First-principles data

r2SCAN ΔSCF on r2SCAN+rVV10 geometries run on bare AlN(10-10), surface Al atom (bonded to 3 N, and to As of the adsorbate; level with the adsorbate-free surface's top heavy atom; one of 2 alike) beside reacted AsH3 (split into AsH2 (on Al) and H (on N)), coverage 1.08 per nm² (remark: its lab check passed, but had no case like this; other products may be lower) finished: ΔE_B(Al 2p3/2) relative to the substrate line = 0.21 eV, initial-state part of BE(Al 2p3/2) − BE(substrate Al 2p3/2) = 0.28 eV, final-state (screening) contribution to the Al 2p3/2 binding energy shift from the substrate line = -0.07 eV
r2SCAN run on dinickel silicide (Pnma), Ta_i migration, b is the shortest and c the longest lattice vector (remark: not checked against measurements; the whole cell distorts, so it may depend on the cell's size) finished: activation energy for migration in the [010] direction = 1.85 eV, E_m (3D) = 2.46 eV, solution energy at the highest saddle point, relative to bulk Ta = 5.65 eV